Q: What does r2SCAN-D4//ωB97X-D3(BJ) give for the gas-phase dissociative ionization e⁻ + Ga(NMe2) → Ga + NMe2⁺ (rearranged) + 2 e⁻ (remark: not checked against measurements)?
A: The thermochemical threshold energy at 0 K is 8.97 eV.

Q: What does rev-vdW-DF2 give for AlCl adsorbed on Al/Ru-terminated RuAl(110) (simulation cell of 1.01 nm² in the surface plane) (remark: not checked against measurements; at best metastable in rev-vdW-DF2; a forced packing, past saturation)?
A: The mean adsorption energy per adsorbate (negative if bound) (12.8 per nm²) is -2.24 eV.